DFT results

formula & case & method & remark & enthalpy of reaction at 298 K [eV] \\
\hline
reaction TaI5(g) + 7/3 [AlCl3]2(g) + 7 H2(g) → Al3Ta(s) + 5/3 AlI3(g) + 14 HCl(g) & - & ωB97M(2) with measured sublimation enthalpies and rev-vdW-DF2's formation energy of the solid & the same calculation in ωB97M-V missed its lab check & 14.87 \\
reaction 4 MoOCl3(g) + 4 CO(g) → Mo(s) + 3 MoCl4(g) + 4 CO2(g) & - & ωB97M(2) with measured sublimation enthalpies & the same calculation in ωB97M-V missed its lab check & -1.91 \\
the reaction Ti(CH3)Cl3(g) + 21/2 SiH2Cl2(g) → TiSi2(s) + SiCl3CH3(g) + 6 SiHCl3(g) + 3/2 SiCl2(g) + 15/2 H2(g) & - & CCSD(T) with measured sublimation enthalpies and rev-vdW-DF2's formation energy of the solid & - & 0.00 \\
reaction Ir(CH2CHCHCH2)Cp(g) + 30/13 H2O(g) → Ir(s) + 10/13 CpH(g) + CH2CHCHCH2(g) + 15/13 CO2(g) + 5/2 H2(g) & - & CCSD(T) with measured sublimation enthalpies & - & 0.77 \\
reaction Ni(tmeda)Cl2(g) + 5/2 SiH3N(CH3)2(g) → NiSi2(s) + tmeda(g) + 1/2 SiCl4(g) + 5/2 CH3NCH2(g) + 5 H2(g) & tmeda: tetramethylethylenediamine & ωB97M-V with measured sublimation enthalpies and rev-vdW-DF2's formation energy of the solid & this method missed its lab check & 1.76 \\
the reaction Rh(acac)3(g) + 24 N2O(g) → Rh(s) + 15 CO2(g) + 21/2 H2(g) + 24 N2(g) & acac: acetylacetonate & ωB97M(2) with measured sublimation enthalpies & the same calculation in ωB97M-V missed its lab check & -70.09 \\
gas-to-solid reaction forming one RuAl6(s) from Ru(CO)5(g) and 6 Al(CH3)3(g), with 5 CO(g) and 18 CH3(g) as by-products & - & ωB97M(2) with measured sublimation enthalpies and rev-vdW-DF2's formation energy of the solid & the same calculation in ωB97M-V missed its lab check & 31.83 \\
reaction 4 RuCp2(g) + 26 Al(CH3)2Cl(g) → Ru4Al13(s) + 13 Al(CH3)Cl2(g) + 20 C2H2(g) + 39 CH3(g) & - & ωB97M-V with measured sublimation enthalpies and rev-vdW-DF2's formation energy of the solid & this method missed its lab check & 101.46 \\